Re(0001) with 5.7 Cl/nm² on the terrace, etch step *ReCl3 + *Cl → ReCl4(g) (the Re is an adatom, and takes Cl from the terrace), 1.05 nm² cell
functional: r²SCAN+rVV10
interatomic Re-Cl distance in the activated complex (bond made by the reaction): 2.67 angstrom
Re–Cl separation at the saddle point (shortest of 3 bonds broken in the reaction): 2.49 angstrom
length of the longest of 3 scissile Re-Cl bonds in the transition-state geometry: 2.86 angstrom
lower bound on ν‡, the imaginary frequency at the saddle point: 99 1/cm